Ag2 Al4 Cu1 (space group Imm2, orthorhombic), neutral Vac(Ag) center (next to 2 Ag, 9 Al and 1 Cu), 35-atom cell, from the pure elements by r2SCAN -> defect formation enthalpy ΔH_f 0.47 eV
Mg2 O5 Zn3 (space group Imm2, orthorhombic) by PBEsol -> formation energy -1.94 eV per atom
RuN2 (space group Pnnm), (100) surface, 6.1 Å film by PBEsol -> computed bandgap 0.00 eV
Au4 Mg3 Y2, (10-10) slab, about 8 Å thick (on the ordered crystal's own axes) by HSE12 -> average DOS within approximately ±0.2 eV of the Fermi level 0.383 states/eV per atom
TiO2-II, Ag(Ti) center, 12.5% Ag by r2SCAN -> cell length a 4.562 angstrom, b lattice parameter 5.565 angstrom, c 4.929 angstrom, mean distance between the dopant and its 6 nearest neighbours 2.065 angstrom, per-atom volume change ΔV/V_0 2.031 %
As1 Cu1 Ge1 S1 (space group R3m, rhombohedral) by PBEsol (remark: without LO-TO splitting) -> highest-frequency Γ mode without LO–TO splitting 364 cm⁻¹
InCuSb (space group F-43m) by r2SCAN (remark: doubtful) -> average DOS within approximately ±0.4 eV of the Fermi level 0.453 states/eV per atom
Al2 Ga6 N5 P3 (space group Cm, monoclinic), Sn(P) center (site 3 of 3), 1 in 6 by r2SCAN -> energy of substitution 3.70 eV